Computed values

| Compound | Symmetry | System | Method | Remark | Result |
|---|---|---|---|---|---|
| Fe9Ga7O24 | P1 | - | HSE06 | - | calculated band gap 3.38 eV |
| LiScSn2 | Cmcm | - | r2SCAN | - | formation energy -0.25 eV/atom |
| SrCu3Ga2 | #65 | - | r2SCAN | - | density 6.87 g/cm³; energy above competing phases 64 meV/atom; cohesive energy 3.43 eV/atom; states at Fermi level 0.41 per eV per atom |
| Mn4Al11 | P-1 | - | r2SCAN | - | shear modulus 79 GPa; Young's modulus 185 GPa |
| Sc5Co | C2/m | - | r2SCAN | - | magnetic moment 0.15 μB/atom |
| Fe2Ti2O7 | #12 | - | r2SCAN+U | - | volume 12.3 Å³/atom |
| Ca3Si4 | #176 | (0001) slab | r2SCAN | - | surface energy 0.87 J/m2 |
| Li2CaSiO4 | #121 | ion: Li, by: vacancy, directions: 1 | r2SCAN (on a learned potential's structures, which DFT didn't relax again where its forces were small, with any size correction from that potential's own relaxations) | - | migration barrier for Li by vacancies along the easiest path 0.95 eV |
| Cu2Hg3P10 | #160 | - | r2SCAN | not an altermagnet | spin polarisation of a current along its best direction 0.00 %; largest altermagnetic splitting 0.00 eV; mean altermagnetic splitting 0.000 eV |
| Th3Sn2N2 | #12 | (111) slab | r2SCAN+rVV10 | - | work function 3.62 eV |
| PdAg4Au7 | #2 | (100) slab | r2SCAN | - | surface energy 0.95 J/m2 |
| ScI2Br | C2/m | - | r2SCAN+rVV10 | - | formation energy -1.60 eV/atom |